[GGA-PBEsol] plutonium dioxide (space group Fm-3m), Cl substitutional on O, 1 out of 16 (remark: doubtful): substitution energy E_sub = 4.34 eV
[DFT-LDA] bcc molybdenum, substitutional Cd dopant, 1 out of 32 (remark: doubtful: it includes the strain energy of another functional's geometry): substitution energy E_sub = 1.41 eV